First-principles data

* V2Mn2Fe (space group P4/nmm): DFT (r2SCAN) net spin moment 0.89 μ_B/atom
* Co3FeSe4S4 (space group R3): DFT (r2SCAN) net spin moment 0.25 μ_B/atom
* MnO(OH) (space group #36): r²SCAN+U+rVV10 net spin moment 0.00 μ_B/atom
* NiS₄ (space group #10): HSE06+D3 net spin moment 0.17 μ_B/atom
* MnNiP (space group #129): DFT (r2SCAN) net spin moment 0.00 μ_B/atom
* La2MnH7 (space group P3m1): DFT (PBE) net spin moment 0.00 μ_B/atom
* ZrTeI (space group P-1): DFT (r2SCAN) net spin moment 0.00 μ_B/atom
* BaMn₂Sn₂ (space group #139): r²SCAN+rVV10 net spin moment 0.00 μ_B/atom
* Mn₂WO₆ (space group #182): r²SCAN+rVV10 net spin moment 0.22 μ_B/atom
* Li8Sb2O9 (space group C2/m): DFT (r2SCAN) net spin moment 0.00 μ_B/atom
* GdIr₂Ga₂ (space group #129): DFT (r2SCAN) (remark: the magnetic order is undecided) net spin moment 0.00 μ_B/atom
* Cr₃Hf₂Ta₂O₁₂ (space group #12): DFT (PBE) net spin moment 0.00 μ_B/atom
* RhIrPt (space group P4mm): DFT (r2SCAN) net spin moment 0.00 μ_B/atom
* LiIrNbO6 (space group P42nm): DFT (r2SCAN) net spin moment 0.00 μ_B/atom
* IrTeCl (space group Pmmn): r²SCAN+rVV10 net spin moment 0.00 μ_B/atom
* K2AuAs (space group Cmcm): DFT (r2SCAN) net spin moment 0.00 μ_B/atom
* KIO₃ (space group #161): DFT (r2SCAN) net spin moment 0.00 μ_B/atom
* FeCr2O8 (space group C2/m): r²SCAN+U net spin moment 0.00 μ_B/atom
* LiBeRuO₄ (space group #62): DFT (r2SCAN) net spin moment 0.00 μ_B/atom
* Tb₃HO₄ (space group #187): DFT (r2SCAN) (remark: 4f moments left out) net spin moment 0.00 μ_B/atom
* HfZrN₂ (space group #194): DFT (r2SCAN) net spin moment 0.00 μ_B/atom
* Co₂As₃P₃ (space group #148): DFT (r2SCAN) net spin moment 0.00 μ_B/atom
* AgCl₃ (space group #5): DFT (PBE) net spin moment 0.00 μ_B/atom
* TmTaO₄ (space group #13): DFT (r2SCAN) (remark: 4f moments left out) net spin moment 0.00 μ_B/atom
* LiRh₂Al (space group #225): DFT (PBEsol) net spin moment 0.00 μ_B/atom
* ZnIn₃AsS₄ (space group #1): DFT (r2SCAN) net spin moment 0.00 μ_B/atom
* CrOF (space group #29): r²SCAN+rVV10 net spin moment 0.00 μ_B/atom
* MgNiSi₂ (space group #20): DFT (r2SCAN) net spin moment 0.00 μ_B/atom
* ZnNiF5 (space group C2): r²SCAN+U net spin moment 0.14 μ_B/atom
* K₂MnPdCl₆ (space group #14): r²SCAN+U net spin moment 0.70 μ_B/atom
* MgMn₇O₈ (space group #111): r²SCAN+U net spin moment 0.31 μ_B/atom
* KMoF₄ (space group #14): r²SCAN+U (remark: the magnetic order is undecided) net spin moment 0.50 μ_B/atom